DFT results

[DFT-r2SCAN] CaLaCuZn in F-43m: permittivity at 633 nm (ε1) = -2.7, permittivity at 633 nm (ε2) = 13
[DFT-r2SCAN] YScAl in No. 63: permittivity at 633 nm (ε1) = 2.0, permittivity at 633 nm (ε2) = 22
[DFT-r2SCAN] PtAg4 in R-3m: permittivity at 633 nm (ε1) = -13, permittivity at 633 nm (ε2) = 6.8
[DFT-r2SCAN] Ca2RuZnN in No. 123: permittivity at 633 nm (ε1) = -7.5, permittivity at 633 nm (ε2) = 14
[DFT-r2SCAN] EuHfRh2 in No. 123: permittivity at 633 nm (ε1) = -3.1, permittivity at 633 nm (ε2) = 13
[DFT-r2SCAN] Pd3Ge in No. 221: permittivity at 633 nm (ε1) = -2.9, permittivity at 633 nm (ε2) = 49
[DFT-r2SCAN] Ag6Au5Bi in Cmmm: permittivity at 633 nm (ε1) = -20, permittivity at 633 nm (ε2) = 11
[DFT-r2SCAN] Ag4ZnIn in C2/m: permittivity at 633 nm (ε1) = -15, permittivity at 633 nm (ε2) = 10
[DFT-r2SCAN] Hf4C2Bi in No. 166: permittivity at 633 nm (ε1) = -4.8, permittivity at 633 nm (ε2) = 13
[DFT-r2SCAN] Hf2InN in No. 166: permittivity at 633 nm (ε1) = 1.3, permittivity at 633 nm (ε2) = 25
[r2SCAN+rVV10] Ba2Au4BiSb3 in No. 115: permittivity at 633 nm (ε1) = 4.1, permittivity at 633 nm (ε2) = 18
[DFT-r2SCAN] Pd4CuAg4 in I4/mmm: permittivity at 633 nm (ε1) = -7.1, permittivity at 633 nm (ε2) = 15
[DFT-r2SCAN] ScV2Ru3 in P4/mmm: permittivity at 633 nm (ε1) = 19, permittivity at 633 nm (ε2) = 45
[DFT-r2SCAN] WOs3 in P63/mmc: permittivity at 633 nm (ε1) = 6.3, permittivity at 633 nm (ε2) = 19
[DFT-r2SCAN] Na2PdPb in No. 12: permittivity at 633 nm (ε1) = -2.5, permittivity at 633 nm (ε2) = 11
[DFT-r2SCAN] Zr3RuAl3Si2 in P-62m: permittivity at 633 nm (ε1) = 6.0, permittivity at 633 nm (ε2) = 21